We ran DFT-LDA on MgSiO3 in #12 and found that its electron effective mass is 0.39 electron masses.
We ran DFT-LDA on ordered Mg0.5Zn0.5Se in #8 (under uniaxial strain of +2.4% in the [001] direction, other dimensions fixed) and found that its electron effective mass is 0.13 electron masses.
We ran GGA-PBE on Ca3W2O9 in #167 (remark: doubtful) and found that its electron effective mass is 7.37 electron masses.
We ran PBE+D4 on LaLuAl2O6 in #121 (-1% biaxial strain parallel to (001)) and found that its electron effective mass is 0.65 electron masses.